DFT results

At the ωB97X-D3(BJ) level, the gas-phase ligand exchange MoOCl3 + Al(C2H5)3 → MoO(C2H5)Cl2 + Al(C2H5)2Cl shows a Mo-Cl distance (reacting bond in the first reactant) of 2.24 Å, a Mo-Cl Mayer bond order (reacting bond in the first reactant) of 1.09, a Hirshfeld charge on the Mo in the first reactant of 0.76 e, a Al-C distance (reacting bond in the second reactant) of 1.96 Å, a Al-C Mayer bond order (reacting bond in the second reactant) of 1.03 and a Hirshfeld charge on the Al in the second reactant of 0.57 e.
According to ωB97X-D3(BJ), the gas-phase ligand exchange Mo((CH3)3CN)2(N(CH3)2)2 + SiH2Cl2 → Mo((CH3)3CN)2(N(CH3)2)Cl + SiH2ClN(CH3)2 has a Mo-Cl distance (new bond in the first product) of 2.32 Å, a Mo-Cl Mayer bond order (new bond in the first product) of 0.90, a Hirshfeld charge on the Mo in the first product of 0.72 e, a Si-N distance (new bond in the second product) of 1.70 Å, a Si-N Mayer bond order (new bond in the second product) of 1.21 and a Hirshfeld charge on the Si in the second product of 0.36 e.